First-principles data

Compound  Space group  System  Functional  Remark  Result  expt.
monoclinic MgZnSe2  Cm  neutral Mg_Zn (site 2 of 3), 24-atom simulation cell, with respect to the elemental phases  SG4  -  E_f -1.0 eV  -
Ru2BiO6  P-31m  (11-20) surface, 10.4 Å film  DFT-r2SCAN  -  mean nearest-neighbour distance 1.935 Å; distance between the top and bottom atomic planes of the slab 9.515 Å; minimum interatomic distance 1.779 Å  -
tetragonal Sr4Au4BiSb  P4/m  -  DFT-PBEsol  -  formation energy per atom -0.7 eV per atom  -
tetragonal Cu2AlBSe4  I-4  (100) slab, 13.4 Å thin film  r²SCAN+D3(BJ)  doubtful: it includes the strain energy of another functional's geometry  surface energy γ 1.1 J/m^2  -
tetragonal ZrTiCu2Si4  P4mm  neutral Si_i, 32-atom simulation cell, with respect to the elemental phases  DFT-HSE06  doubtful: it includes the strain energy of another functional's geometry  E_f 0.9 eV  -
orthorhombic Ba4FeCuO4F4  Cmmm  -  DFT-r2SCAN  -  mean separation ⟨d⟩ between iron and its 4 closest neighbors 1.910 Å  -
monoclinic Pd2Ag5  C2/m  -  DFT-PBEsol  -  density of states within about 0.4 eV of the Fermi energy 0.288 states/eV per atom  -
trigonal Sc3RhCu2  P-3m1  -  DFT-PBEsol  -  formation energy per atom -0.5 eV per atom  -
BiTe2Br4  P-1  -  HSEsol  -  computed largest spacing between adjacent energy levels near the Fermi level 1.438 eV; computed E_LUMO − E_HOMO 1.438 eV  -
tetragonal TaAl  I41/amd  (100) slab, 9.8 Å thin film  r²SCAN+SOC  -  electron work function 4.5 eV  -
tetragonal copper monoxide  P42/mmc  Ge_O, site fraction 1/16  DFT-HSE06  -  density of states within about 0.4 eV of the Fermi energy 0.320 states/eV per atom  -
triclinic Al6B2N2AsP5  P1  -  DFT-r2SCAN  -  mean separation ⟨d⟩ between arsenic and its 3 closest neighbors 2.290 Å  -
rhombohedral Na2AgTlF6  R3  neutral Tl_i, 30-atom simulation cell, with respect to the elemental phases  r²SCAN+D3(BJ)-ATM  -  E_f 0.4 eV  -
Ru2NiAg  Cmmm  In substituting for Ru, 1 in 18  DFT-HSE06  doubtful: the cells may differ in a second way, such as a distortion that only some of them made, so their differences needn't come from the stated change  density of states within about 0.4 eV of the Fermi energy 0.706 states/eV per atom  -
orthorhombic Cd4SeTeS2  Amm2  -  DFT-r2SCAN  -  D_calc 5.229 g/cm³; mean nearest-neighbour distance 2.607 Å; a-axis lattice constant 4.334 Å; cell length b 8.662 Å; c-axis lattice parameter 12.19 Å; mean separation ⟨d⟩ between tellurium and its 4 closest neighbors 2.777 Å  -
tetragonal Mg4ZnSn3  P4/mmm  (110) slab, 11.3 Å thin film  r²SCAN+D3(BJ)-ATM  -  surface energy γ 0.7 J/m^2  -
tetragonal YNbSi  P4/nmm  (100) slab, 13.9 Å thin film  DFT-r2SCAN  -  electron work function 3.7 eV  -
cubic Yb4Bi3  I-43d  -  DFT-PBEsol  -  a-axis lattice constant 9.375 Å  a = 9.572 Å
cubic Mo3Ni  Pm-3n  -  DFT-r2SCAN  -  bulk modulus B 264 GPa  -
tetragonal Hf4Ru5Sn  P4/mmm  (101) slab, 9.5 Å thin film  DFT (LDA)  doubtful: it includes the strain energy of another functional's geometry  surface energy γ 3.1 J/m^2  -
SrHOBr  C2/m  -  evGW@r²SCAN  -  computed largest spacing between adjacent energy levels near the Fermi level 7.586 eV; computed E_LUMO − E_HOMO 7.586 eV  -
trigonal hafnium(IV) telluride  P-3m1  Ta_Hf, 11.1% Ta doping, -2.4% biaxial strain in the (0001) plane  optB88-vdW  -  density of states within about 0.4 eV of the Fermi energy 0.329 states/eV per atom  -
tetragonal MgCd4O5  I4/mmm  (110) slab, 9.3 Å thin film  HISS  -  computed bandgap 2.0 eV  -
orthorhombic SnSi5  Cmc21  neutral V_Sn, supercell of 36 atoms, under silicon-rich conditions  DFT-PBEsol  -  E_f 3.5 eV  -